decomposition of surface-bound IrCl3 to surface-bound IrCl2 and Cl on Ir(111) with 21.3 coadsorbed B atoms per nm², 1.03 nm² of surface per periodic cell by rev-vdW-DF2 (remark: this method missed its lab check on clean surfaces' barriers; the barrier may be too high, as the path starts above the reactants' lowest state; the saddle has no imaginary mode on a rigid slab; the surface itself rearranges; the search may have missed a lower arrangement of the layer; the clean surface's value is doubtful) → TS energy shift, covered minus clean surface, gas-referenced -0.99 eV
scission of SiH3N(CH3)2* into N(CH3)2* and SiH3* on Si-terminated TiSi2 (111) in the C54 structure, precovered with 1.7 C6H6 per nm², 1.82 nm² of surface per periodic cell by optB88-vdW//rev-vdW-DF2 (remark: the same calculation in rev-vdW-DF2 missed its lab check on clean surfaces' barriers; the barrier may be too high, as the path starts above the reactants' lowest state; the clean surface's cell may differ in width; the clean surface's value is doubtful) → TS energy shift, covered minus clean surface, gas-referenced -0.08 eV
reaction SiH2Cl2* → SiHCl2* + H* on Co/Si-terminated CoSi(100) precovered with 1.9 (Cp) per nm², 1.56 nm² of surface per periodic cell by optB88-vdW//rev-vdW-DF2 (remark: the same calculation in rev-vdW-DF2 missed its lab check on clean surfaces' barriers; the clean surface's value is doubtful; the clean surface's cell may differ in width) → TS energy shift, covered minus clean surface, gas-referenced -0.28 eV
ScCl3(ad) → ScCl2(ad) + Cl(ad) on Al/Sc-terminated Al3Sc(111) precovered with C2H5 at 5.2 × 10¹⁴ cm⁻², 1.16 nm² of surface per periodic cell by RPBE//rev-vdW-DF2 (remark: the saddle has no imaginary mode on a rigid slab; the layer rearranges into a higher form than its reference, and a lower one may exist; getting through the layer probably has a higher barrier; it binds differently on the clean surface) → TS energy shift, covered minus clean surface, gas-referenced 2.31 eV